Calculated properties

A neutral Al monovacancy (site 4 of 4) in Al4N3P (Pm) (biaxially strained by +1.5% in the (001) plane (ordered-cell indices), supercell of 32 atoms, chemical potentials of the pure elements) was studied in PBE, where its formation energy equals 6.16 eV. the (001) AsBaPt surface (P2_13) (t_film = 6.8 Å) was studied in PBE, where its mean distance to the nearest neighbour equals 2.694 Å, its distance between the film's outermost nuclei equals 5.987 Å and its shortest distance between two atoms equals 2.417 Å. the (100) Ni3Te2 surface (P2_1/m) (t_film = 12.2 Å) was studied in r2SCAN, where its work function equals 4.43 eV. A nanosheet of SeTeV (P-3m1) (3-layer slab) was studied in rev-vdW-DF2, where its mean distance to the nearest neighbour equals 2.563 Å, its height between the outermost atoms equals 16.59 Å and its mean spacing of the layers equals 6.627 Å. Within HSE06@PBE, a nanosheet of S7SeW4 (R3m) (1 layer thick) is found to have a theoretical band gap of 2.36 eV. cadmium zirconate (R32) was studied in PBEsol, where its mean electronic relative permittivity equals 5.047, its long-wavelength refractive index (mean over directions) equals 2.247 and its birefringence (extraordinary less ordinary index) equals -0.065. Within PBEsol, the (11-20) CGeSi2 surface (P3m1) (t_film = 3.4 Å) is found to have a density of states within about 0.2 eV of the Fermi level of 0.113 states/eV per atom. the (001) BeHg2Zn surface (P2_1) (t_film = 6.3 Å) was studied in PW91 (remark: doubtful: it includes the strain energy of another functional's geometry), where its surface energy equals 0.22 J/m2. Within HSEsol, a neutral Ge-on-Sn antisite (site 2 of 3) in Sn3Ge4Si3 (Cm) (30-atom cell) is found to have a theoretical widest gap near the Fermi level of 0.820 eV and a theoretical gap between filled and empty levels of 0.820 eV. Neutral S on the Mo site in a sheet of molybdenum(IV) sulfide (36 atoms per supercell) was studied in PBE, where its height between the outermost atoms equals 3.150 Å, its mean outward shift of the defect site's first shell of neighbours equals 0.069 Å and its largest shift of a host atom equals 0.104 Å. Within PET-OMat-S (machine-learned potential), HfS8Sn2Zr (C222) is found to have a volume of 26.3 Å³/atom. Within r2SCAN, Cd substituting for Al in wurtzite aluminum nitride (P6_3mc) (1 of 18 replaced) is found to have a net spin moment of the cell of 0.999 μB and a largest spin moment on one atom of 0.157 μB.